Computed values

compound & space group & system & theory & remark & result \\
\hline
V_N near the Si$_3$N$_4$/GaN interface on the polar faces of GaN & - & 1.4 Å deep in GaN, interface 1, Ga-face (0001) GaN/Si$_3$N$_4$ & HISS & one site in one model; the same calculation in HSE06 missed its lab check & E(+3/+1) − E$_V$, with E$_V$ of GaN 0.86 eV \\
dissociation of adsorbed SiH$_2$OH into adsorbed SiH$_2$ and OH on the (110) surface of tetragonal MoSi$_2$, Mo/Si-terminated & - & - & r²SCAN+rVV10//rev-vdW-DF2 & the same calculation in rev-vdW-DF2 missed its lab check & barrier height from the adsorbed reactant to the transition state 0.76 eV \\
quartz (O$_2$Si) & P3$_2$21 & complex formed by the sodium interstitial and a boron-on-silicon substitution, charge -1, spin 1/2, about C1 symmetry, nucleus: Na with 6 O at 2.14 to 2.49 Å, part of the defect, 3.02 Å from the atom with the most spin & r²SCAN on HSE06 geometries & this charge is never the stable one; the isotropic part lacks core polarization & ²³Na isotropic hyperfine coupling constant 7.02 MHz; anisotropic HFCC b for Na-23 (A$_{parallel}$ = a + 2b) 0.54 MHz \\
Ru & P6$_3$/mmc & O_i–P_Ru defect pair, 96-site cell, 3.31 Å separation, no common host neighbours, O with 4 Ru neighbours & RPBE on rescaled r²SCAN geometries & not checked against measurements & E$_b$ (positive if bound) 0.069 eV \\